1. Si–O bond-breaking step in the wet etching of SiO2 (modeled by the Si(OSiH3)2(OH)-OH cluster) by aqueous HF with HCl, microsolvated by 3 additional H2O, c(preassociated etchant) = 1 mol/L, associative path: ωB97M-V/SMD//B3LYP-D4 (remark: this method missed its lab check) electronic energy of the entrance-channel complex relative to the separated-reactant asymptote -46.8 kJ mol⁻¹, E_el(TS1) − E_el(separated reactants) for Si–F bond formation with 3 H transfers -11.2 kJ mol⁻¹, ΔE_el(separated reactants → intermediate adduct) -63.1 kJ mol⁻¹, electronic energy of the silicon–oxygen bond cleavage transition state (TS2) referenced to the infinitely separated reactants -49.5 kJ mol⁻¹, electronic energy of the exit-channel complex relative to the separated-reactant asymptote -77.4 kJ mol⁻¹
2. the aqueous cleavage of the Si-O bond of Si(CH3)F2-OSiH3 (a cluster model of a low-k organosilicate) by acid hydrolysis with H3O⁺, 3 further explicit waters, etchant at 1 mol/L, associative path: ωB97M-V/SMD//B3LYP-D4 (remark: this method missed its lab check; probably too high, as the hydronium must stay beside the bond) electronic energy of the entrance-channel complex relative to the separated-reactant asymptote -21.6 kJ mol⁻¹, electronic energy of the first saddle point (Si–O bond formation) measured from the separated reactants 4.3 kJ mol⁻¹, relative electronic energy of the first intermediate (adduct, separated reactants = 0) 0.0 kJ mol⁻¹, electronic energy of the second transition state (hydrogen transfer) with respect to the isolated reactants 31.7 kJ mol⁻¹, E_el(INT2, adduct) − E_el(separated reactants) 20.7 kJ mol⁻¹, TS3 electronic energy referenced to the free reactants (Si-O bond-breaking and H-transfer step) 22.8 kJ mol⁻¹
3. cleavage of the Ti–O bond by aqueous F⁻ in the Ti(OH)3-OTi(OH)3 cluster model of TiO2, 1 M etchant, 2 more waters treated explicitly, bond from the metal to the incoming group forms first: ωB97M-V/SMD//B3LYP-D4 (remark: this method missed its lab check; includes the metal's uptake of water; the metal may hold too few waters; forms with a further bridge, which can be much lower, were left out) electronic energy of the entrance-channel complex relative to the separated-reactant asymptote -83.2 kJ mol⁻¹, electronic energy of the first saddle point (Ti–F bond formation) measured from the separated reactants -68.9 kJ mol⁻¹, electronic energy of the pre-cleavage intermediate bearing a new non-water ligand on the metal, referenced to the free reactants -113.8 kJ mol⁻¹, electronic energy of the titanium–oxygen bond cleavage transition state (TS2) referenced to the infinitely separated reactants -66.0 kJ mol⁻¹, electronic energy of the exit-channel complex relative to the separated-reactant asymptote -73.7 kJ mol⁻¹
4. the aqueous cleavage of the Ga-N bond of GaF2(H2O)-NHGa(OH)2(H2O) (a cluster model of GaN) by acid hydrolysis with H3O⁺, 3 further explicit waters, etchant at 1 mol/L, hydrolysis: ωB97M-V/SMD//B3LYP-D4 (remark: this method missed its lab check; includes the metal's uptake of water; the metal may hold too few waters; forms with a further bridge, which can be much lower, were left out) electronic energy of the entrance-channel complex relative to the separated-reactant asymptote -117.4 kJ mol⁻¹, electronic energy of the transition state relative to the separated reactants (Ga-N breaks and H transfer) -35.3 kJ/mol, electronic energy of the exit-channel complex relative to the separated-reactant asymptote -136.7 kJ mol⁻¹